DFT results

[RPBE//rev-vdW-DF2] CH2CCHC(CH2)O* dissociating to CH2CCHCCH2* + O* on Al/Cu-terminated η2-CuAl(001) (b < c < a) (remark: not checked against measurements): reaction energy with each species adsorbed separately = -0.29 eV
[RPBE//rev-vdW-DF2] the reaction COOH* → COH* + O* on Ir(100) (remark: not checked against measurements): reaction energy with each species adsorbed separately = 0.37 eV
[optB88-vdW//rev-vdW-DF2] reaction SiH3CH3* → CH3* + SiH3* on Si-terminated PtSi(011) (axes b < a < c) precovered with 3.8 CH2CHCH2 per nm², lateral cell area: 1.58 nm² (remark: not checked against measurements): reaction energy with each species adsorbed separately = -0.72 eV
[rev-vdW-DF2 on r²SCAN+rVV10 geometries] amorphous phase of La2Si2O7, reaction La-O + H2S → La-SH + H-O of one molecule with one La-O bond, single typical site, bond length 2.51 Å, first shell of target La: 8 O, of leaving O: 1 Si and 3 La, angles to the bond at O: 103°, 106°, 118° (remark: the same calculation in r2SCAN+rVV10 missed its lab check on reaction energies; a learned potential made the glass; other bonds change too; the search is unsure in glasses with a metal; the molecule splits at another bond first; the attacked bond doesn't fully break; counted from a lower form of the glass): Δ_rE relative to the infinitely separated molecule and glass, negative if exoergic = 0.94 eV